Calculated properties

Rb$_{3}$VO(CO$_{3}$)(O$_{2}$)$_{2}$ in Cm by DFT (r2SCAN) → ΔE$_{f}$ -1.80 eV/atom
K2ZnHfO4 in I-4 by DFT (r2SCAN) → ΔE$_{f}$ -2.40 eV/atom
LaRhSi in P4/nmm by DFT (r2SCAN) → ΔE$_{f}$ -1.00 eV/atom
Ti$_{4}$Cr$_{2}$Ga$_{3}$C$_{3}$ in C2/c by DFT (r2SCAN) → ΔE$_{f}$ -0.61 eV/atom
CaLaInAl in F-43m by DFT (r2SCAN) → ΔE$_{f}$ -0.45 eV/atom
BaCa2CdS4 in Cmcm by r²SCAN+rVV10 → ΔE$_{f}$ -2.00 eV/atom
MgVO2 in Fd-3m by r²SCAN+U → ΔE$_{f}$ -2.59 eV/atom
ordered Mg$_{0.5}$Zn$_{1.5}$Ag in C2/m by DFT (r2SCAN) → ΔE$_{f}$ -0.07 eV/atom
RhHg2 in P4/mmm by DFT (r2SCAN) → ΔE$_{f}$ -0.05 eV/atom [experiment: formation enthalpy = -13.6 kcal/mol (vapour pressure)]
ZrRhSn in P$\bar{6}$2c by DFT (r2SCAN) → ΔE$_{f}$ -0.84 eV/atom
K$_{2}$AgFeCl$_{6}$ in P2$_{1}$/c by r²SCAN+U+rVV10 → ΔE$_{f}$ -1.49 eV/atom
Ba$_{6}$Sb$_{2}$PBr$_{3}$ in C2/m by r²SCAN+rVV10 → ΔE$_{f}$ -1.80 eV/atom